{"formula": "tetragonal Ir3HfY2", "sg": "P4/mmm", "case": "Pt_Ir center (12-fold site), 1 of 27 replaced", "xc": "r2SCAN", "remark": "doubtful", "electronic DOS in a window of about ±0.4 eV centered on the Fermi energy [states/eV per atom]": 0.407}